crystal & case & method & remark & average Al-Ni back-bond ICOHP before surface modification (bonds that stay intact, surface Al that receives 1 added F) [eV] & mean ICOHP per intact Al–Ni back bond in the modified surface, surface Al carrying 1 added F [eV] \\
\hline
F-covered NiAl(110) at a coverage of 17.3 F atoms/nm², starting from the clean surface & periodic surface cell, 0.92 nm² in area & r2SCAN+rVV10 & a rebuilt layer, which a real surface needn't reach; from a provisional projection & -1.42 & -1.71 \\